DFT results

1. Pd4GaSn (space group Pmn21): OFR2 magnetization M 0.00 Bohr magnetons per atom
2. CuS₂ (space group Pa3̄), gap: HSE06, wavelength: 193, period: 100, width: 30, height: 120: Meep, on r²SCAN wire-grid polarisation extinction ratio for 193 nm light 30.6 dB, pass-axis transmittance of the wire grid at 193 nm 31 %
3. AgHg₂AlS₄ (space group I4̄2m): a fit to the RPA's screening (on r²SCAN's bands) screening parameter 1.23 Å⁻¹
4. Sn(OH)Cl (space group P-1): r²SCAN+rVV10 magnetization M 0.00 Bohr magnetons per atom
5. Zr₆Tc₅Pt (space group Immm): r2SCAN heat of formation -0.58 eV per atom
6. BaPtGaSn₂ (100) surface (space group I4mm): r2SCAN surface energy 0.73 J/m^2
7. Ta₂TeSe₂ (space group P2₁/m): r²SCAN+rVV10 theoretical density 9.98 g/cm3, E_compound − E_competing phases -1 meV/atom, E_coh 5.65 eV per atom, density of states at the Fermi energy 0.37 per eV per atom
8. NiAsO₃ (space group P1): r²SCAN+U with independent particles and r²SCAN+U's gap constringence 15.8, spread of the absorption onset energy E_onset between polarisations 0.10 eV, electronic contribution to the relative permittivity at the independent-particle level 4.15, abs. coeff. (589 nm) 0.00 per μm, maximum theoretical power conversion efficiency (PCE) of a solar absorber layer 30 nm thick 0.92 %
9. CuZn₂AlTe₄ (space group I4̄2m): DD-RSH-CAM with spin-orbit coupling computed electronic band gap 2.41 eV
10. PtVO₄ (space group I4₁md): the spin-polarised Bethe-Salpeter equation (on G0W0's levels from HSE06) Edd (lowest exciton, BSE) 1.11 eV
11. Sr4Mn3O10 (space group Cmce), temperature: 300, mass of: Sr, mass: 137.3: Boltzmann equation in r²SCAN+U, with Sr's mass set to 137.3 (remark: without scattering by spins) lattice thermal conductivity along the b axis at 300 K (BTE, r2SCAN+U) with the atomic mass of one element modified 1.13 W/m-K, κph ∥ c (300 K, phonon BTE, r2SCAN+U, mass of one atomic species changed) 1.89 W/m-K
12. Mg₂CdTe₃ (space group Cc): HSEsol computed electronic band gap 2.64 eV
13. TiFe₆Al₆ (space group Immm): r2SCAN theoretical density 5.19 g/cm3, E_compound − E_competing phases -1 meV/atom, E_coh 4.47 eV per atom, density of states at the Fermi energy 0.36 per eV per atom
14. AgMgGaSe3 (space group Cm): HSE06 with spin-orbit coupling where it matters, at 300 K HSE06 electron DOS mass 0.17 mₑ
15. Zn3BeTe4 (space group P-43m): r2SCAN lattice contribution to the thermal conductivity at 300 K, maximized over direction (Boltzmann equation, r2SCAN functional) 15.35 W/m-K, proportion of κ_lat remaining with grain-boundary scattering in 50 nm grains at 300 K (r²SCAN meta-GGA) 29.3 %
16. YZnAlGe2 (space group P3m1): isotropic Eliashberg theory in r²SCAN superconducting critical temperature Tc (isotropic Migdal–Eliashberg, r2SCAN, with any spin–orbit coupling correction) 0.0 K
17. Na₂SnS₃ (100) surface (space group Cmc2₁): r2SCAN surface energy 0.21 J/m^2
18. In₃Te₂ (space group R3̄m): r2SCAN root-mean-square Fermi speed ⟨v_F²⟩^(1/2) 6.91 10⁵ m/s, ωp,a 3.65 eV, plasma energy along the b direction 3.65 eV, ħω_p,c 3.38 eV
19. Ca₆HfO₈ (space group Fm3̄m): r²SCAN+rVV10 computed electronic band gap 4.67 eV
20. Al3Se4 (space group P-43m): r²SCAN+rVV10 average volume per atom 24.0 Å³/atom
21. sinhalite (MgAlO(BO₃)): r2SCAN ε∞ (r2SCAN) 2.86
22. rhombohedral Bi₂Te₃ (space group R3̄m): r²SCAN's bands fitted to HSE06's (with spin-orbit coupling) bandgap of the input band structure (HSE06 with SOC) 0.09 eV
23. Ba₃Lu₂O₆ (space group I4/mmm): r²SCANh (remark: without LO-TO splitting) maximum zone-center phonon frequency (no LO-TO splitting) 585 cm⁻¹
24. Mn7Ni9 (space group I4/mmm): r2SCAN modulus of rigidity 90 GPa, Young modulus 228 GPa
25. Ba₆ZrO₈ (space group Fm3̄m): r²SCAN, harmonic r2SCAN frequency of the lowest optical mode at Γ (negative values denote imaginary frequencies) 26 cm⁻¹, largest vibrational wavenumber at the Brillouin-zone centre (r2SCAN, LO shift omitted) 544 cm⁻¹, lowest phonon frequency at cell-doubling wave vectors from r2SCAN (negative values denote imaginary modes) 34 cm⁻¹, wavenumber of the largest imaginary mode at the r²SCAN level (written as negative, 0 if absent) 0 cm⁻¹, highest r2SCAN phonon frequency 544 cm⁻¹, ⟨ωph⟩ (r2SCAN) 211 cm⁻¹
26. Sc₂(CN₂)₃ (space group R3̄c), temperature: 300, mass of: Sc, mass: 114.8: Boltzmann equation in r²SCAN, with Sc's mass set to 114.8 κl,avg (300 K, BTE, r2SCAN, mass of one element modified) 4.45 W/m-K, r2SCAN Boltzmann-transport lattice thermal conductivity κl along the best-conducting direction at 300 K after mass substitution on one element 5.99 W/m-K, smallest principal component of the lattice thermal conductivity tensor at 300 K from the Boltzmann transport equation with r²SCAN and a modified mass for one element 3.69 W/m-K, lattice thermal conductivity anisotropy κ_max/κ_min at 300 K with one element's mass changed (BTE, r2SCAN) 1.62, r2SCAN BTE isotope-pure κph at T = 300 K, averaged over directions, with one element assigned a different mass 4.45 W/m-K, mean relative phonon linewidth at 300 K (BTE, r2SCAN, one element's mass changed) 2.35 %
27. double perovskite Sr₂CuTeO₆: Slack's formula on r²SCAN+U's elastic constants phonon thermal conductivity at T = 300 K (Slack model) 5.2 W/m-K
28. ZnSiSb2 (space group I-42d), temperature: 300: Boltzmann equation in PBEsol average lattice thermal conductivity at 300 K from the Boltzmann transport equation (PBEsol) 17.03 W/m-K, lowest directional κL at 300 K from the PBEsol phonon Boltzmann transport equation 16.11 W/m-K, max/min anisotropy ratio of κ_lat at 300 K from Boltzmann transport calculations using the PBEsol functional 1.08, mean relative phonon linewidth at 300 K (BTE, PBEsol) 0.66 %, fraction of lattice thermal conductivity due to wave-like tunneling at 300 K from the Boltzmann transport equation with PBEsol 0.65 %
29. ScGe (space group Cmcm): r2SCAN 300 K resistivity of 8-nm-wide square nanowires from r2SCAN, corrected for spin-orbit interaction where applicable 16.9 μΩ-cm, electron transport relaxation time τtr at 300 K (Drude model, r2SCAN, incl. any SOC correction) 14.2 fs, Ziman resistivity ρe-ph at T = 77 K (r²SCAN plus SOC correction, if any) 2.67 μΩ-cm, bare plasma frequency from the r2SCAN functional, after any correction for spin-orbit effects 3.98 eV, temperature coefficient of the phonon-limited resistivity at 300 K (r2SCAN, with any spin-orbit correction) 0.377 % per K, electrical resistivity anisotropy ratio (max/min) 5.73
30. Bi₆IO₁₂ (space group R3̄): r²SCAN+rVV10 heat of formation -1.12 eV per atom
31. W₃MoSe₈ (space group P6̄m2): r²SCAN+rVV10 bulk elastic modulus 52 GPa
32. ZnInGaSe₄ (space group I4̄): r²SCANh computed electronic band gap 2.33 eV